Simulation summary

Within HSE06, BaGa3Rh2 in #191 is found to have an electronic density of states near the Fermi level (within about 0.2 eV) of 0.499 states/eV per atom.
Within rVV10, ordered GeSSe0.5Te0.5 in #156 (on the lattice of Sn2S2SeTe) is found to have an electronic density of states near the Fermi level (within about 0.2 eV) of 0.722 states/eV per atom.
InMnP in #129 (on the lattice of MgMnP) was studied in LDA (remark: doubtful: it relaxed to a cell whose proportions differ from the given one's by over 8%), where its electronic density of states near the Fermi level (within about 0.2 eV) equals 1.005 states/eV per atom and its maximum site-projected spin moment equals 0.000 μB.
Within LDA, AlInO3 in #221 is found to have an electronic density of states near the Fermi level (within about 0.2 eV) of 0.284 states/eV per atom.
SrMgAu2Si2 in P-3m1 was studied in r²SCAN+rVV10, where its electronic density of states near the Fermi level (within about 0.2 eV) equals 0.343 states/eV per atom.
Ba2CuIr in #160 was studied in optPBE-vdW, where its electronic density of states near the Fermi level (within about 0.2 eV) equals 0.447 states/eV per atom and its average Fermi velocity equals 2.892 10⁵ m/s.
PdAu in Pmma was studied in PBEsol, where its electronic density of states near the Fermi level (within about 0.2 eV) equals 0.717 states/eV per atom, its average Fermi velocity equals 4.015 10⁵ m/s, its GH equals 48.98 GPa, its VRH Young's modulus equals 135.2 GPa, its ν (Hill average) equals 0.381 and its polycrystalline P-wave velocity equals 3.987 km s⁻¹.
Within HSEsol, CuHfInNi in #216 is found to have an electronic density of states near the Fermi level (within about 0.2 eV) of 0.279 states/eV per atom and an average Fermi velocity of 5.869 10⁵ m/s.
Within HSE06, TiV3CN3 in Pm-3m is found to have an electronic density of states near the Fermi level (within about 0.2 eV) of 0.535 states/eV per atom.
Within AM05, Sc3NiCu2 in Cmmm (-1.5% biaxial strain in the (001) plane) is found to have an electronic density of states near the Fermi level (within about 0.2 eV) of 0.697 states/eV per atom.
C3Hf3Mo2Ti in #156 was studied in r²SCAN, where its electronic density of states near the Fermi level (within about 0.2 eV) equals 0.829 states/eV per atom.
Within OFR2, Pd2Ni in I4/mmm (+3% uniaxial strain along [001], other dimensions held) is found to have an electronic density of states near the Fermi level (within about 0.2 eV) of 1.227 states/eV per atom, an average Fermi velocity of 3.215 10⁵ m/s, a spin polarization ratio near the Fermi energy of -70.25 % and a maximum site-projected spin moment of 0.938 μB.